Simulation summary

With r2SCAN shifted to the HSE06 gap+SOC, we obtain for IO$_2$F (iodine dioxide fluoride) (P2$_1$2$_1$2$_1$, no. 19) a long-wavelength refractive index of 2.07, an electronic contribution to the dielectric constant of 4.29, a refractive index n (λ = 589 nm) of 2.14, a static electronic birefringence of 0.133, a birefringence (λ = 589 nm) of 0.149 and an Abbe's number of 20.

With r2SCAN shifted to the HSE06 gap, we obtain for F$_6$OsSr (P-1, no. 2) a long-wavelength refractive index of 1.64, an electronic contribution to the dielectric constant of 2.69, a refractive index n (λ = 589 nm) of 1.66, a static electronic birefringence of 0.066, a birefringence (λ = 589 nm) of 0.070 and a photon energy at which the direct absorption coefficient reaches 1 μm⁻¹ of 3.77 eV.

With r2SCAN shifted to the HSE06 gap, we obtain for GaAl2(PO4)3 (C2) a long-wavelength refractive index of 1.54, an electronic contribution to the dielectric constant of 2.37, a refractive index n (λ = 589 nm) of 1.55, a static electronic birefringence of 0.007, a birefringence (λ = 589 nm) of 0.007 and an Abbe's number of 86.

Calculations on C14H8N6O2 (P21/c) with r2SCAN+rVV10 shifted to the HSE06 gap yield a long-wavelength refractive index of 1.98, an electronic contribution to the dielectric constant of 3.94, a refractive index n (λ = 589 nm) of 2.16, a static electronic birefringence of 0.167, a birefringence (λ = 589 nm) of 0.188 and a photon energy at which the direct absorption coefficient reaches 1 μm⁻¹ of 2.61 eV.